DFT results

formula & symmetry & method & result \\
\hline
orthorhombic BaPt$_{2}$Al & Pmmn, #59 & DFT-r2SCAN & elastic constant C$_{11}$ 134 GPa; elastic constant C$_{12}$ 41.0 GPa; elastic constant C$_{13}$ 42.0 GPa; elastic constant C$_{22}$ 118 GPa; elastic constant C$_{23}$ 50.8 GPa; elastic constant C$_{33}$ 94.0 GPa \\
CoNi4Cu & P4/mmm & DFT-r2SCAN & elastic constant C$_{11}$ 383 GPa; elastic constant C$_{12}$ 90.1 GPa; elastic constant C$_{13}$ 168 GPa; elastic constant C$_{33}$ 285 GPa; elastic constant C$_{44}$ 134 GPa; elastic constant C$_{66}$ 36.6 GPa \\
Cu2ZnB2O6 & No. 14 & DFT-r2SCAN & elastic constant C$_{46}$ 32.0 GPa \\
BaPd(SeO3)2 & C2/c & DFT-r2SCAN & elastic constant C$_{46}$ 9.0 GPa \\
Mg9InSn2 & P4/mmm & DFT-r2SCAN & elastic constant C$_{11}$ 86.7 GPa; elastic constant C$_{12}$ 28.0 GPa; elastic constant C$_{13}$ 26.1 GPa; elastic constant C$_{33}$ 90.7 GPa; elastic constant C$_{44}$ 23.8 GPa; elastic constant C$_{66}$ 24.5 GPa \\
ScCo5Ga7 & Imm2 & DFT-r2SCAN & elastic constant C$_{44}$ 72.5 GPa; elastic constant C$_{55}$ 64.6 GPa; elastic constant C$_{66}$ 68.4 GPa \\
hexagonal Y$_{6}$Ag$_{2}$Ge & P$\bar{6}$2m, #189 & DFT-r2SCAN & elastic constant C$_{11}$ 69.4 GPa; elastic constant C$_{12}$ 52.5 GPa; elastic constant C$_{13}$ 50.4 GPa; elastic constant C$_{33}$ 83.4 GPa; elastic constant C$_{44}$ 37.9 GPa \\
orthorhombic YSe$_{2}$S & Cmcm, #63 & r2SCAN+rVV10 & elastic constant C$_{11}$ 164 GPa; elastic constant C$_{12}$ 12.4 GPa; elastic constant C$_{13}$ 84.1 GPa; elastic constant C$_{22}$ 73.1 GPa; elastic constant C$_{23}$ 12.5 GPa; elastic constant C$_{33}$ 164 GPa \\
monoclinic Sc$_{2}$Pd$_{5}$Au$_{5}$ & C2/m, #12 & DFT-r2SCAN & elastic constant C$_{46}$ -2.5 GPa \\
Mn(SO4)2 & R3 & r2SCAN+U & elastic constant C$_{15}$ -0.3 GPa \\
tetragonal Ti$_{3}$MoMn$_{2}$ & P4/mmm, #123 & DFT-r2SCAN & elastic constant C$_{11}$ 152 GPa; elastic constant C$_{12}$ 66.0 GPa; elastic constant C$_{13}$ 73.4 GPa; elastic constant C$_{33}$ 189 GPa; elastic constant C$_{44}$ 24.1 GPa; elastic constant C$_{66}$ 51.2 GPa \\
NiAuBi2 & P-3m1 & DFT-r2SCAN & elastic constant C$_{11}$ 125 GPa; elastic constant C$_{12}$ 74.3 GPa; elastic constant C$_{13}$ 67.8 GPa; elastic constant C$_{33}$ 134 GPa; elastic constant C$_{44}$ 28.5 GPa; elastic constant C$_{14}$ 9.8 GPa \\